formula & system & theory & remark & result \\
\hline
loss of one O atom from adsorbed MoO$_2$Cl$_2$ to the Mo(110) surface, leaving MoOCl$_2$* and O*, at a CH$_3$ precoverage of 3.6 per nm² & 1.12 nm² cell & rev-vdW-DF2 & - & length of the breaking Mo-O bond in the transition state 2.76 angstrom; imaginary frequency of the transition state (magnitude, rigid slab) 81 cm^-1; Bader charge on the adsorbate in the transition state (net) -2.15 e \\
MoO$_2$* dissociation to MoO* and O* on the Mo/N termination of β-Mo$_2$N(001) & - & rev-vdW-DF2 & - & length of the breaking Mo-O bond in the transition state 3.13 angstrom; imaginary frequency of the transition state (magnitude, rigid slab) 179 cm^-1; Bader charge on the adsorbate in the transition state (net) -1.28 e; change in forward activation energy on including zero-point energy -0.03 eV \\
MoOCl_ads → MoCl_ads + O_ads on silicon-terminated tetragonal MoSi$_2$(112) & - & rev-vdW-DF2 & - & length of the breaking Mo-O bond in the transition state 2.26 angstrom; imaginary frequency of the transition state (magnitude, rigid slab) 103 cm^-1; Bader charge on the adsorbate in the transition state (net) -1.22 e; change in forward activation energy on including zero-point energy -0.03 eV \\
the reaction Mo(CO)3* → Mo(CO)2* + CO* on Si-terminated Mo3Si(110) & - & rev-vdW-DF2 & an earlier saddle may be higher & length of the breaking Mo-O bond in the transition state 2.77 angstrom; imaginary frequency of the transition state (magnitude, rigid slab) 64 cm^-1; Bader charge on the adsorbate in the transition state (net) -0.37 e; change in forward activation energy on including zero-point energy -0.03 eV \\